{"compound": "amorphous Ge30Te40Se30", "method": "r²SCAN+rVV10", "remark": "a learned potential made the glass", "density ρ [g/cm^3]": 4.88}
{"compound": "glassy Te0.72In0.16P0.12", "method": "r²SCAN+rVV10", "remark": "a learned potential made the glass", "density ρ [g/cm^3]": 5.475, "tensile modulus [GPa]": 21.561, "average atomic coordination": 2.830, "mean nearest-neighbour bond distance [angstrom]": 2.778, "E_form [eV/atom]": -0.043}
{"compound": "melt-quenched amorphous W0.5B0.27Ta0.15Si0.08", "method": "r²SCAN", "remark": "a learned potential made the glass", "density ρ [g/cm^3]": 15.2}
{"compound": "melt-quenched amorphous Zr0.5Mo0.39Ni0.11", "method": "r²SCAN", "remark": "a learned potential made the glass", "density ρ [g/cm^3]": 7.893, "average atomic coordination": 12.547, "mean nearest-neighbour bond distance [angstrom]": 3.015, "E_form [eV/atom]": 0.071}
{"compound": "melt-quenched amorphous Fe0.88P0.12", "method": "r²SCAN", "remark": "a learned potential made the glass", "density ρ [g/cm^3]": 7.288, "average atomic coordination": 12.425, "mean nearest-neighbour bond distance [angstrom]": 2.575, "E_form [eV/atom]": -0.014}
{"compound": "glassy Se0.4Ge0.32As0.28", "method": "r²SCAN+rVV10", "remark": "a learned potential made the glass", "density ρ [g/cm^3]": 4.62}
{"compound": "glassy aluminum hafnium silicon oxynitride (Hf/(Al+Hf+Si) = 0.28, Si/(Al+Hf+Si) = 0.06, N/(N+O) = 0.18)", "method": "r²SCAN+rVV10", "remark": "a learned potential made the glass", "density ρ [g/cm^3]": 5.360, "tensile modulus [GPa]": 157.120, "mean coordination of the cations": 4.890, "mean nearest-neighbour bond distance [angstrom]": 1.917, "E_form [eV/atom]": -2.960}
{"compound": "glassy Te0.291Ge0.28S0.279Si0.1Ga0.05", "method": "a learned potential", "density ρ [g/cm^3]": 4.033, "number density [atoms/nm³]": 33.417, "average coordination number Z": 2.931}
{"compound": "amorphous Fe77Co12Ta11", "method": "r²SCAN", "remark": "a learned potential made the glass", "density ρ [g/cm^3]": 9.273, "average atomic coordination": 12.727, "mean nearest-neighbour bond distance [angstrom]": 2.620, "E_form [eV/atom]": 0.110}
{"compound": "glassy silicon boron aluminum oxynitride (B/(Si+B+Al) = 0.13, Al/(Si+B+Al) = 0.05, N/(N+O) = 0.56)", "method": "r²SCAN+rVV10", "remark": "a learned potential made the glass", "density ρ [g/cm^3]": 2.714, "tensile modulus [GPa]": 166.609, "mean coordination of the cations": 3.878, "mean nearest-neighbour bond distance [angstrom]": 1.681, "E_form [eV/atom]": -1.766}
{"compound": "amorphous Al61Hf20Zr10Sr9 oxide", "method": "r²SCAN+rVV10", "remark": "a learned potential made the glass", "density ρ [g/cm^3]": 5.166, "tensile modulus [GPa]": 142.890, "mean coordination of the cations": 5.453, "mean nearest-neighbour bond distance [angstrom]": 2.022, "E_form [eV/atom]": -3.412}
{"compound": "amorphous K2O/P2O5-doped SiO2 (13.1 mol% K2O and 6 mol% P2O5)", "method": "r²SCAN+rVV10", "remark": "a learned potential made the glass", "density ρ [g/cm^3]": 2.244, "tensile modulus [GPa]": 42.836, "mean coordination of the cations": 4.525, "mean nearest-neighbour bond distance [angstrom]": 2.003, "E_form [eV/atom]": -2.814}